formula & space group & case & theory & remark & density of electronic states g(E) within roughly 0.2 eV on either side of the Fermi level [states/eV per atom] \\
\hline
tetragonal PdSi3Sr & I4mm, no. 107 & - & hybrid DFT (HSE06) & - & 0.290 \\
ScB4 & P4/mbm & (100) surface, 10.4 Å film & DFT (PBEsol) & - & 0.214 \\
ZrCoSi & P4/nmm & (100) surface, 5.6 Å film & DFT-LDA & - & 0.899 \\
hexagonal Ag3In3Zn (0001) & P6_3/mmc, no. 194 & slab thickness = 8.9 Å & HISS & doubtful & 0.292 \\